Calculated properties

With r2SCAN+rVV10, we obtain for the reaction O-H* + AlCl3 → O-AlCl2* + HCl at a full inhibitor layer of (dimethylamino)trimethylsilane (bound by SiMe3(NMe2) + H* → SiC3H9* + C2H7N; 2.8 per nm²), less one molecule per cell, on amorphous SiO2 surface with an OH density of 4.1 nm⁻² (1.45 nm² periodic slab model) (remark: one patch of a glass that a learned potential made; the slab has a lower form) a reacting H-Cl distance at the transition state of 1.56 Å, a reacting Al-O distance at the transition state (shorter of two) of 1.84 Å, a reacting Al-O distance at the transition state (longer of two) of 2.00 Å, a reacting O-H distance at the transition state of 1.19 Å and a reacting Al-Cl distance at the transition state of 2.60 Å.
With r2SCAN+rVV10, we obtain for the reaction O-H* + MoO2Cl2 → O-MoO2Cl* + HCl at a full inhibitor layer of 1-octanethiol (bound by OctSH + OH* → C8H17S* + H2O; 4.5 per nm²) on amorphous Al2O3 surface with an OH density of 7.2 nm⁻² (1.11 nm² periodic slab model) (remark: an unconfirmed saddle; one patch of a glass that a learned potential made; the slab has a lower form) a reacting H-Cl distance at the transition state of 1.37 Å, a reacting Mo-O distance at the transition state of 2.37 Å, a reacting O-H distance at the transition state of 1.66 Å and a reacting Mo-Cl distance at the transition state of 2.77 Å.